First-principles data

Cl1 F3 Sr1 in P-6m2
functional: PBE0
optical permittivity ε_opt: 2.20
lowest zone-center optical phonon frequency: -13 cm^-1
wavenumber of the highest vibrational mode at the Brillouin zone center with TO–LO splitting: 601 cm^-1

trigonal lithium niobate, temperature: 300
functional: HSE06
phonon thermal conductivity along c at room temperature from Boltzmann transport calculations with the HSE06 hybrid functional: 4.95 W/m·K
experiment: thermal conductivity 4.4 W/(m K) (single crystal, along c, 300 K)

HfZrAu4 in P4/mmm, no spin
functional: r²SCAN
crystal density: 15.78 g/cm3
cohesion energy: 4.90 eV/atom
total DOS at the Fermi energy: 0.475 per eV per atom

Cr2S3 (chromium sesquisulfide) in R-3c, temperature: 300
functional: Boltzmann equation in r²SCAN
remark: without scattering by spins
average κL (r2SCAN, 300 K): 24.8 W/m·K
lowest principal lattice thermal conductivity at room temperature from the phonon Boltzmann equation with r2SCAN force constants: 22.42 W/m·K
ratio of maximum to minimum directional lattice thermal conductivity at room temperature from the Boltzmann transport equation with the r2SCAN functional: 1.31
experiment: Cr2S3 (phase not stated): thermal conductivity 2.43 W/(m K)